First-principles data

PBEsol (partly with r²SCAN force constants) + T-matrix gives Te at the C position in 3C-silicon carbide in F-43m (defect charge +1, spin magnetic moment 1 μB) (remark: not checked against measurements; the defect's scattering is probably a little low; a charged defect's resonance can depend on the cell's size; leaves out scattering by the defect's spin or reorientation) a lowest resonant phonon-scattering frequency, sharp or broad, from the scattering phase shifts of 3.8 THz.